Formula	Space group	Functional	Result
intermetallic Rh$_{3}$PtSn	P$\bar{1}$, no. 2	DFT-r2SCAN	states at Fermi level with spin-orbit coupling 0.97 per eV per atom
cesium rubidium aluminum fluoride CsRb$_{2}$Al$_{3}$F$_{12}$	R$\bar{3}$m, no. 166	DFT-r2SCAN	nearest neighbours (Al–F) 1.74 Å; nearest neighbours (Cs–F) 2.82 Å; nearest neighbours (Rb–F) 2.82 Å